Calculated properties

| compound | symmetry | case | functional | remark | result |
|---|---|---|---|---|---|
| N on O's site in amorphous InGaZnO4 | - | at an O site originally bonded to Ga at 1.82 Å, In at 2.10 Å, In at 2.11 Å | HSE06 (relaxed in HSE06) | a learned potential made the glass; not checked against measurements, and a related check on crystals missed; one site in one model | (+/0) CTL below the CBM 1.39 eV; (0/-) CTL below the CBM 0.20 eV; (+/-) CTL above the VBM 1.63 eV; (+/0) CTL above the VBM 1.03 eV; (0/-) CTL above the VBM 2.23 eV |
| SiH3N(CH3)2 adsorbed on Si-terminated tetragonal WSi2(112) | - | - | rev-vdW-DF2 | this method missed its lab check | adsorption energy ΔE$_{ads}$ (exothermic negative) -1.31 eV; reaction energy of formation from gaseous CH$_4$, NH$_3$, SiH$_4$ and H$_2$ 0.31 eV |
| cyclo[CH2CH2CH2CH2CH2CH2] adsorbed on Al-terminated γ-TiAl(110) | - | - | rev-vdW-DF2 | this method missed its lab check on binding energies | ΔG of adsorption at 200 °C and a pressure of 10 Pa, harmonic adsorbate model 0.70 eV; ΔG of adsorption at 300 °C and a pressure of 10 Pa, harmonic adsorbate model 0.91 eV; ΔG of adsorption at 400 °C and a pressure of 10 Pa, harmonic adsorbate model 1.12 eV |
| wurtzite AlN with Ca on 8.33% of the cation sites and Si on 8.33% of the cation sites | - | (0001) film at 0% biaxial strain, one quasi-random Al40Ca4Si4N48 cell | GGA-PBEsol | the same calculation in r2SCAN+rVV10 missed its lab check | electromechanical coupling factor kt² 8.0 % |
| ZnO(s) | P63mc | etch reaction ZnO(s) + 2 HCl(g) + CO(g) → ZnCl2(CO)(g) + H2O(g) | HSE06-D3(BJ)//r2SCAN+rVV10 | only r2SCAN+rVV10 has a lab check's verdict | overall reaction energy, normalised to the number of atoms removed -0.20 eV |
| CH$_3$CHCHC/Ru(10-15) adsorption system | - | - | r2SCAN+rVV10//rev-vdW-DF2 | the same calculation in rev-vdW-DF2 missed its lab check | formation energy (reference species: CH$_4$(g), H$_2$(g)) 2.48 eV |
| neutral Tc atom interacting with a neutral Pd atom in vacuum | - | lowest electronic state found, relative to the separate atoms | scalar-relativistic r2SCAN | not checked against measurements; r2SCAN's free Tc atom has a configuration that isn't the lowest in CCSD(T) | V(r = 1.6 Å) 9.630 eV; V(r = 1.8 Å) 1.684 eV; V(r = 2 Å) -1.606 eV; V(r = 2.2 Å) -2.701 eV |
| InHfCu$_2$ | Fm-3m, #225 | averaged over orientations, single crystal with fully diffuse surfaces | r2SCAN + a Boltzmann size-effect model | not checked against measurements; its bulk resistivity comes from a calculation that missed its lab check | thin-film resistivity at 295 K and 5 nm thickness 25.0 μΩ·cm; thin-film resistivity at 295 K and 10 nm thickness 18.9 μΩ·cm; thin-film resistivity at 295 K and 20 nm thickness 15.7 μΩ·cm; thin-film resistivity at 295 K and 50 nm thickness 13.9 μΩ·cm |
| CH$_3$CHO/Rh(111) adsorption system | - | - | rev-vdW-DF2 | this method missed its lab check; some starts fell apart, so it may be short-lived | adsorption energy ΔE$_{ads}$ (exothermic negative) -1.00 eV; energy of formation from CH$_4$(g), H$_2$O(g) and H$_2$(g) 1.55 eV |
| AlN(0001) with 75% F coverage relative to the top-layer Al sites | - | Al atom (in AlCl2; bonded to 2 Cl, and to 2 F of the surface) of reacted AlCl3 (split into AlCl2 (on Al and F) and Cl (on Al)), coverage 1.00 per nm² | r2SCAN ΔSCF on r2SCAN+rVV10 geometries | not checked against measurements; the slab has an unscreened polarization field; other products may be lower | ΔBE(Al 2p3/2) vs. gas-phase AlCl$_3$ (reference Al bonded to 3 Cl) -0.06 eV; ΔBE_initial(Al 2p3/2) vs. Al bonded to 3 Cl in AlCl$_3$(g) 0.80 eV; final-state effect on the Al 2p3/2 core-electron binding energy shift from Al bonded to 3 Cl in gaseous AlCl$_3$ -0.86 eV |
| a-In–Ga–Zn–O with cation ratio In:Ga:Zn = 1:1:4 | - | Zn atom (bonded to 4 O; 2.53 Å from the defect) at interstitial H (charge +1; as a hydroxyl; nearest metals In at 2.5 Å, Zn at 2.5 Å, Zn at 2.5 Å, Zn at 2.7 Å and In at 2.8 Å) | HSE06 on r2SCAN geometries | such values missed their lab check; a learned potential made the glass; includes a lasting rearrangement of the glass | zinc-67 quadrupolar coupling C_Q -26.9 MHz |
| amorphous Si$_3$N$_4$ film surface with NH$_2$ and NH site densities of 4.3 and 4.3 nm⁻², respectively | - | reaction [C5H7O2]* + RuO4 → [C5H7O2]O2RuO2* at a full inhibitor layer of acetylacetone (enol) (bound by Hacac + NH2* → C5H7O2* + NH3; 3.4 per nm²), 1.16 nm² cell, gas at 10 Pa | transition-state theory on r2SCAN+rVV10 | not checked against measurements; its edge-sharing tetrahedra may be unusually reactive; one patch of a glass that a learned potential made; the slab has a lower form; with estimated vibrations | E$_a$(from adsorbed state, 250 °C) in the Arrhenius rate law 0.16 eV; log10 of the prefactor of the reaction from the adsorbed state in s⁻¹ at 250 °C 11.8; log k (base 10, k in s⁻¹) for the surface reaction from the adsorbed state at 250 °C 10.3; log10 of the back-reaction rate constant in s⁻¹ at 250 °C -2.0; log10(r$_{fwd}$ / s⁻¹) per site at 250 °C, reverse reaction neglected 2.8 |
| amorphous SiO2 with 4.1 OH per nm² | - | reaction O-H* + RuCp2 → O-Ru(C5H5)* + CpH (RuCp2 = bis(cyclopentadienyl)ruthenium) at a full inhibitor layer of acetic acid (bound by AcOH + OH* → C2H3O2* + H2O; 3.4 per nm²), less one molecule per cell,, 1.45 nm² cell | HSE06-D3(BJ)//r2SCAN+rVV10 | not checked against measurements; one patch of a glass that a learned potential made; the slab has a lower form | transition-state energy referenced to the reactants at infinite separation 1.78 eV; activation barrier from the adsorbed state 2.47 eV; transition-state energy difference between the inhibited and uninhibited surfaces (inhibited − uninhibited, each at its best site) 1.01 eV; E(adsorbed products) − E(separated reactants) 0.86 eV; reaction energy to the fully separated products, referenced to the separated reactants 2.00 eV |
| hydroxylated α-Al$_2$O$_3$(0001) surface with 15.3 bridging OH groups per nm² | - | Cl atom (bonded to Ti; accepting an H bond from O; one of 4 alike) of intact adsorbed TiCl4, coverage 0.73 per nm² | r2SCAN ΔSCF on r2SCAN+rVV10 geometries | its lab check passed, but had no case like this | Cl 2p3/2 XPS binding energy referred to the vacuum level of the surface before adsorption and calibrated to a single measured peak 201.86 eV |
| amorphous In-Ga-Zn oxide (In:Ga:Zn = 2:2:1) | - | O atom (bonded to 1 In, 1 Ga and 2 Zn at 1.87 to 2.21 Å), defect-free, quenched sample 1 | r2SCAN meta-GGA | such values missed their lab check; a learned potential made the glass | electric quadrupole coupling constant C_Q of the O-17 nucleus 3.35 MHz; EFG asymmetry parameter η 0.39 |
| monoclinic HfO2 | P21/c | interstitial H next to interstitial H, charge -1, spin 1/2, about Ci symmetry, nucleus: O with 4 Hf at 2.13 to 2.28 Å, 2.73 Å from the atom with the most spin, mean of 2 alike | PBEsol on HSE06 geometries | this charge is never the stable one | a$_{iso}$(¹⁷O) -2.86 MHz; axial component of the ¹⁷O hyperfine tensor, (A∥ − A$_{iso}$)/2 -2.65 MHz; e²qQ/h for ¹⁷O 0.66 MHz; net spin within the atom's Voronoi cell 0.024 electrons |